DFT results

[DFT (PBEsol)] Co (space group P63/mmc, hexagonal), isolated [0001] nanowire with a diameter of 0.45 nm, made, 6-atom repeat unit, axial transport at 300 K (remark: not checked against measurements): ballistic conductance G with a rigid -0.2 eV shift of the Fermi level = 3.07 G₀, ballistic conductance G with a rigid -0.1 eV shift of the Fermi level = 3.51 G₀, ballistic conductance G with a rigid +0.1 eV shift of the Fermi level = 4.71 G₀, ballistic conductance G with a rigid +0.2 eV shift of the Fermi level = 4.27 G₀
[r2SCAN + dilute-defect thermodynamics] NiSi (space group Pnma, orthorhombic), Si antisite on the Ni site (SiNi) (remark: not checked against measurements): Arrhenius formation energy at 300 °C at exact stoichiometry = 2.43 eV, Arrhenius formation energy at 300 °C in Ni-rich material (0.2 at.% excess Ni) = 4.20 eV, Arrhenius formation energy at 300 °C in Si-rich material (0.2 at.% excess Si) = -0.03 eV
[ωB97M(2)//PBE0-D3(BJ)] gas-phase reaction IrF5 + H2 → IrHF4 + HF (remark: not checked against measurements; oxidative addition wasn't searched): enthalpy of activation at 298 K (one step, relative to separated reactants) = 2.7 kJ mol⁻¹
[ωB97M-V//ωB97X-D3(BJ)] gas-phase dissociation AlCl2(Me-amd)⁻ → AlCl(Me-amd)⁻ + Cl, Me-amd: N,N'-dimethylacetamidinato (remark: not checked against measurements; the ion is at best metastable; a dipole-bound anion wouldn't show in this basis): dissociation energy at 0 K = 4.32 eV
[r2SCAN + T-matrix and Boltzmann transport] GaN, Si dopant on a N site (SiN), -1 charge state, 1 × 10²⁰ defects per cm³, excluding scattering by free carriers, isotropic average (remark: this method missed its lab check on dopants that give free carriers; the defect's scattering is probably a little low; the change in the bonds probably reaches beyond the atoms calculated): loss of lattice thermal conductivity (LTC) at 300 K = 46 %, increase in thermal resistivity at 300 K = 3.5 m K/kW
[r2SCAN-D4//ωB97X-D3(BJ)] gas-phase atomization of VS to V + S (remark: not checked against measurements; a ground state's spin is unsure): bond dissociation energy at 0 K = 5.15 eV
[HSE06 hybrid DFT] α-quartz SiO2, P dopant on a Si site (PSi), charge 0, spin 1/2, about C2 symmetry, nucleus: Si with 4 O at 1.61 to 1.62 Å, 3.02 Å from the atom with the most spin, mean of 2 alike (remark: this charge is never the stable one): Voronoi atomic spin population ρ = 0.004 electrons, N_d↑ − N_d↓ in the atom's PAW sphere = 0.002 electrons
[RPBE] Al8Mo3 (space group C2/m, monoclinic), C at an interstitial site (C_i), unit cell angle β = 101° (remark: not checked against measurements): formation energy relative to the most stable C site in the extreme Al-rich limit, where a native defect has zero formation energy = 0.00 eV, formation energy relative to the most stable C site in the extreme Mo-rich limit, where a native defect has zero formation energy = 0.00 eV, formation energy relative to the most stable C site, at the midpoint of the chemical potential range = 0.00 eV